First-principles data

amorphous InGaZnO4 (cooled at 3 K/ps), O atom (bonded to 1 In and 3 Zn; 2.70 Å from the defect) at interstitial H (charge -1; as H on metal; nearest metals Zn at 1.7 Å, Ga at 1.8 Å, Ga at 3.0 Å, Zn at 3.3 Å and Ga at 3.3 Å)
functional: LAK on r2SCAN geometries
remark: such values missed their lab check; a learned potential made the glass; usually not the lowest form at this charge; includes a lasting rearrangement of the glass
C_Q(¹⁷O): -0.99 MHz